Simulation summary

Crystal & Case & Functional & Remark & Result \\
\hline
gas-phase oxidative addition Rh(EtCp) + SiH4 → RhH(EtCp)(SiH3) & - & ωB97X-D3(BJ) & - & Hirshfeld partial charge on the Rh atom of the first reactant 0.23 e; length of the reacting Si–H bond in the second reactant 1.48 Å; Mayer bond order of the reacting Si-H bond in the second reactant 0.96; Hirshfeld charge at the Si center of the second reactant 0.29 e \\
oxidative addition reaction Rh(CH2CHCH2)(CO) + Si2H6 → Rh(CH2CHCH2)(SiH3)2(CO) in the gas phase & - & ωB97X-D3(BJ) & - & Hirshfeld partial charge on the Rh atom of the first reactant 0.19 e; length of the Si-Si bond of the second reactant that undergoes reaction 2.33 Å; MBO of the reacting Si–Si bond in reactant 2 0.95; partial atomic charge (Hirshfeld) on the reacting silicon of the second reactant 0.2 e \\
gas-phase activation of HCl by Rh(Me-amd)(CO) to give the oxidative addition product RhH(Me-amd)Cl(CO) & Me-amd: N,N'-dimethylacetamidinate & ωB97X-D3(BJ) & - & Hirshfeld partial charge on the Rh atom of the first reactant 0.21 e; length of the reacting Cl–H bond in the second reactant 1.28 Å; Mayer bond order of the reacting Cl-H bond in the second reactant 0.99; Hirshfeld charge at the Cl center of the second reactant -0.13 e \\
gas-phase oxidative addition Rh(C2H4)Cp + H2O → RhH(C2H4)Cp(OH) & - & ωB97X-D3(BJ) & - & Hirshfeld partial charge on the Rh atom of the first reactant 0.31 e; length of the reacting O–H bond in the second reactant 0.96 Å; Mayer bond order of the reacting O-H bond in the second reactant 1.00; Hirshfeld charge at the O center of the second reactant -0.33 e \\
oxidative addition reaction RhCl(CO)2 + CH4 → RhH(CH3)Cl(CO)2 in the gas phase & - & ωB97X-D3(BJ) & - & Hirshfeld partial charge on the Rh atom of the first reactant 0.27 e; length of the reacting C–H bond in the second reactant 1.10 Å; Mayer bond order of the reacting C-H bond in the second reactant 1.00; Hirshfeld charge at the C center of the second reactant -0.17 e \\
oxidative addition reaction RhCl(PF3) + SiH2Cl2 → Rh(SiH2Cl)Cl2(PF3) in the gas phase & - & ωB97X-D3(BJ) & - & Hirshfeld partial charge on the Rh atom of the first reactant 0.35 e; length of the reacting Si–Cl bond in the second reactant 2.04 Å; Mayer bond order of the reacting Si-Cl bond in the second reactant 1.18; Hirshfeld charge at the Si center of the second reactant 0.35 e \\
gas-phase oxidative addition of CH3OH to Rh(acac)(CO) to give RhH(CH3O)(acac)(CO) & acac: acetylacetonate & ωB97X-D3(BJ) & - & Hirshfeld partial charge on the Rh atom of the first reactant 0.26 e; length of the reacting O–H bond in the second reactant 0.96 Å; Mayer bond order of the reacting O-H bond in the second reactant 0.98; Hirshfeld charge at the O center of the second reactant -0.26 e \\
the gas-phase oxidative addition RhCl(CO) + H2 → RhH2Cl(CO) & - & ωB97X-D3(BJ) & - & Hirshfeld partial charge on the Rh atom of the first reactant 0.40 e; length of the H-H bond of the second reactant that undergoes reaction 0.76 Å; MBO of the reacting H–H bond in reactant 2 1.00 \\
gas-phase oxidative addition Rh(C2H4)(acac) + H2O → RhH(C2H4)(acac)(OH) & acac: acetylacetonate & ωB97X-D3(BJ) & - & Hirshfeld partial charge on the Rh atom of the first reactant 0.33 e; length of the reacting O–H bond in the second reactant 0.96 Å; Mayer bond order of the reacting O-H bond in the second reactant 1.00; Hirshfeld charge at the O center of the second reactant -0.33 e \\
oxidative addition reaction RhCl(PF3)2 + CH3CH2I → Rh(C2H5)ClI(PF3)2 in the gas phase & - & ωB97X-D3(BJ) & - & Hirshfeld partial charge on the Rh atom of the first reactant 0.13 e; length of the reacting C–I bond in the second reactant 2.13 Å; Mayer bond order of the reacting C-I bond in the second reactant 1.03; partial atomic charge (Hirshfeld) on the reacting carbon of the second reactant -0.08 e \\
gas-phase oxidative addition Rh(Me-amd)(CO)2 + H2 → RhH2(Me-amd)(CO)2 & Me-amd: N,N'-dimethylacetamidinate & ωB97X-D3(BJ) & - & Hirshfeld partial charge on the Rh atom of the first reactant 0.22 e; length of the H-H bond of the second reactant that undergoes reaction 0.76 Å; MBO of the reacting H–H bond in reactant 2 1.00 \\
oxidative addition reaction RhCl(PF3)2 + NH3 → RhH(NH2)Cl(PF3)2 in the gas phase & - & ωB97X-D3(BJ) & - & Hirshfeld partial charge on the Rh atom of the first reactant 0.13 e; length of the reacting N–H bond in the second reactant 1.01 Å; Mayer bond order of the reacting N-H bond in the second reactant 1.00; Hirshfeld charge at the N center of the second reactant -0.33 e \\
vapor-phase reaction of (acetylacetonato)(1,5-cyclooctadiene)rhodium with SiH4 yielding RhH(SiH3)(acac)(cod) & acac: acetylacetonate, cod: 1,5-cyclooctadiene & ωB97X-D3(BJ) & - & Hirshfeld partial charge on the Rh atom of the first reactant 0.34 e; length of the reacting Si–H bond in the second reactant 1.48 Å; Mayer bond order of the reacting Si-H bond in the second reactant 0.96; Hirshfeld charge at the Si center of the second reactant 0.29 e \\
the gas-phase oxidative addition RhCp + CH4 → RhH(CH3)Cp & - & ωB97X-D3(BJ) & - & Hirshfeld partial charge on the Rh atom of the first reactant 0.23 e; length of the reacting C–H bond in the second reactant 1.10 Å; Mayer bond order of the reacting C-H bond in the second reactant 1.00; Hirshfeld charge at the C center of the second reactant -0.17 e \\
oxidative addition reaction RhCl3 + HI → RhHCl3I in the gas phase & - & ωB97X-D3(BJ) & a ground state's spin is unsure & Hirshfeld partial charge on the Rh atom of the first reactant 0.47 e \\
oxidative addition of H2O to Rh(acac)(CO) to form RhH(acac)(OH)(CO) in the gas phase & acac: acetylacetonate & ωB97X-D3(BJ) & - & Hirshfeld partial charge on the Rh atom of the first reactant 0.26 e; length of the reacting O–H bond in the second reactant 0.96 Å; Mayer bond order of the reacting O-H bond in the second reactant 1.00; Hirshfeld charge at the O center of the second reactant -0.33 e \\